Simulation summary

tetragonal AlGaSb2 [P-4m2], point defect Cl_i
functional: the study of a defect in HSE06 (with r2SCAN+rVV10's lattice and size correction)
donor level below the CBM (HSE06): 0.62 eV
HSE06 acceptor ionisation energy of the defect, measured from the top of the valence band: 0.48 eV
depth of the deepest CTL from the closest band edge (HSE06 hybrid functional): 0.48 eV

triclinic Sb8Se3S9 [P-1], point defect Cu_i
functional: the study of a defect in HSE06 (with r2SCAN+rVV10's lattice and size correction)
donor level below the CBM (HSE06): 0.51 eV
HSE06 acceptor ionisation energy of the defect, measured from the top of the valence band: 1.28 eV
depth of the deepest CTL from the closest band edge (HSE06 hybrid functional): 0.51 eV

orthorhombic Zn2Cd3TeSe4 [Imm2], point defect Cr_Cd
functional: the study of a defect in HSE06 (with r2SCAN+rVV10's lattice and size correction)
donor level below the CBM (HSE06): 0.99 eV
depth of the deepest CTL from the closest band edge (HSE06 hybrid functional): 0.31 eV

trigonal ZnMgSeS [P3m1], point defect Ru_Zn
functional: the study of a defect in HSE06 (with r2SCAN's lattice and size correction)
donor level below the CBM (HSE06): 2.21 eV
HSE06 acceptor ionisation energy of the defect, measured from the top of the valence band: 2.24 eV
depth of the deepest CTL from the closest band edge (HSE06 hybrid functional): 0.87 eV

monoclinic Bi2SrO4 [C2/m], point defect Ta_Bi
functional: the study of a defect in HSE06 (with r2SCAN+rVV10's lattice and size correction)
donor level below the CBM (HSE06): 1.25 eV
depth of the deepest CTL from the closest band edge (HSE06 hybrid functional): 1.25 eV

SbAsSe3 [Pnma], Pb on Sb's site
functional: the study of a defect in HSE06 (with r2SCAN+rVV10's lattice and size correction)
donor level below the CBM (HSE06): 0.79 eV
HSE06 acceptor ionisation energy of the defect, measured from the top of the valence band: 0.21 eV
depth of the deepest CTL from the closest band edge (HSE06 hybrid functional): 0.21 eV

triclinic Al3Sm5BaSi9ON20 [P1], point defect Br_i
functional: the study of a defect in HSE06 (with r2SCAN's lattice and size correction)
remark: 4f levels left out
donor level below the CBM (HSE06): 2.89 eV
HSE06 acceptor ionisation energy of the defect, measured from the top of the valence band: 1.15 eV
depth of the deepest CTL from the closest band edge (HSE06 hybrid functional): 1.15 eV

Bi2O2(TeO3) [Aem2], Zr on Bi's site
functional: the study of a defect in HSE06 (with r2SCAN+rVV10's lattice and size correction)
donor level below the CBM (HSE06): 0.76 eV
HSE06 acceptor ionisation energy of the defect, measured from the top of the valence band: 2.54 eV
depth of the deepest CTL from the closest band edge (HSE06 hybrid functional): 0.76 eV

triclinic Zr3Er4O12 [P-1], point defect Sb_Zr
functional: the study of a defect in HSE06 (with r2SCAN's lattice and size correction)
remark: 4f levels left out
donor level below the CBM (HSE06): 2.33 eV
HSE06 acceptor ionisation energy of the defect, measured from the top of the valence band: 3.55 eV
depth of the deepest CTL from the closest band edge (HSE06 hybrid functional): 2.33 eV

rhombohedral Bi2Te3 [R-3m], point defect Ru_Bi
functional: the study of a defect in HSE06 (with r2SCAN+rVV10's lattice and size correction)
donor level below the CBM (HSE06): 0.85 eV
HSE06 acceptor ionisation energy of the defect, measured from the top of the valence band: 0.30 eV
depth of the deepest CTL from the closest band edge (HSE06 hybrid functional): 0.30 eV

orthorhombic As4S3 [Pnma], point defect Zn_i
functional: the study of a defect in HSE06 (with r2SCAN+rVV10's lattice and size correction)
donor level below the CBM (HSE06): 1.32 eV
HSE06 acceptor ionisation energy of the defect, measured from the top of the valence band: 2.47 eV
depth of the deepest CTL from the closest band edge (HSE06 hybrid functional): 1.32 eV

tetragonal ZnBeSi2P4 [I-4], point defect Fe_Be
functional: the study of a defect in HSE06 (with r2SCAN's lattice and size correction)
donor level below the CBM (HSE06): 1.84 eV
HSE06 acceptor ionisation energy of the defect, measured from the top of the valence band: 1.75 eV
depth of the deepest CTL from the closest band edge (HSE06 hybrid functional): 0.21 eV

tetragonal SnIn2ZnP4 [I-42m], point defect S_P
functional: a hydrogen-like model (on r2SCAN's band mass)
remark: a hydrogen-like estimate
donor level below the CBM (HSE06): 0.01 eV
depth of the deepest CTL from the closest band edge (HSE06 hybrid functional): 0.01 eV

orthorhombic InSbSe3 [Pnma], point defect Hf_Sb
functional: a hydrogen-like model (on r2SCAN's band mass)
remark: a hydrogen-like estimate
donor level below the CBM (HSE06): 0.01 eV
depth of the deepest CTL from the closest band edge (HSE06 hybrid functional): 0.01 eV

monoclinic GeSeS [P21/c], point defect P_Ge
functional: the study of a defect in HSE06 (with r2SCAN+rVV10's lattice and size correction)
donor level below the CBM (HSE06): 0.77 eV
HSE06 acceptor ionisation energy of the defect, measured from the top of the valence band: 2.07 eV
depth of the deepest CTL from the closest band edge (HSE06 hybrid functional): 0.77 eV

wollastonite (CaSiO3) [P-1], point defect In_Ca
functional: the study of a defect in HSE06 (with r2SCAN's lattice and size correction)
donor level below the CBM (HSE06): 2.15 eV
HSE06 acceptor ionisation energy of the defect, measured from the top of the valence band: 4.53 eV
depth of the deepest CTL from the closest band edge (HSE06 hybrid functional): 2.15 eV

NdSb3Se6 [P21/m], interstitial Sb
functional: the study of a defect in HSE06 (with r2SCAN+rVV10's lattice and size correction)
remark: 4f levels left out
donor level below the CBM (HSE06): 0.48 eV
HSE06 acceptor ionisation energy of the defect, measured from the top of the valence band: 0.66 eV
depth of the deepest CTL from the closest band edge (HSE06 hybrid functional): 0.48 eV

tetragonal ZnBeSi2As4 [I-4], point defect In_Be
functional: a hydrogen-like model (on r2SCAN's band mass)
remark: a hydrogen-like estimate
donor level below the CBM (HSE06): 0.04 eV
depth of the deepest CTL from the closest band edge (HSE06 hybrid functional): 0.04 eV

orthorhombic AlInZnO4 [Cmcm], point defect Mo_In
functional: the study of a defect in HSE06 (with r2SCAN's lattice and size correction)
donor level below the CBM (HSE06): 0.73 eV
depth of the deepest CTL from the closest band edge (HSE06 hybrid functional): 1.37 eV

tetragonal Ga2SiTe [I-42d], point defect Br_Te
functional: a hydrogen-like model (on r2SCAN's band mass)
remark: a hydrogen-like estimate
donor level below the CBM (HSE06): 0.01 eV
depth of the deepest CTL from the closest band edge (HSE06 hybrid functional): 0.01 eV

Cd2OTe [I-42d], F on O's site
functional: a hydrogen-like model (on r2SCAN's band mass)
remark: a hydrogen-like estimate
donor level below the CBM (HSE06): 0.00 eV
depth of the deepest CTL from the closest band edge (HSE06 hybrid functional): 0.00 eV

triclinic Sm2As4O9 [P-1], point defect Ge_As
functional: the study of a defect in HSE06 (with r2SCAN's lattice and size correction)
remark: 4f levels left out
donor level below the CBM (HSE06): 2.42 eV
HSE06 acceptor ionisation energy of the defect, measured from the top of the valence band: 2.07 eV
depth of the deepest CTL from the closest band edge (HSE06 hybrid functional): 2.07 eV

orthorhombic ZrO2 [Pca21], point defect Cr_Zr
functional: the study of a defect in HSE06 (with r2SCAN's lattice and size correction)
donor level below the CBM (HSE06): 4.38 eV
HSE06 acceptor ionisation energy of the defect, measured from the top of the valence band: 1.69 eV
depth of the deepest CTL from the closest band edge (HSE06 hybrid functional): 1.69 eV

trigonal WAl2O6 [P-31m], point defect Cr_Al
functional: the study of a defect in HSE06 (with r2SCAN's lattice and size correction)
donor level below the CBM (HSE06): 2.75 eV
HSE06 acceptor ionisation energy of the defect, measured from the top of the valence band: 3.51 eV
depth of the deepest CTL from the closest band edge (HSE06 hybrid functional): 1.10 eV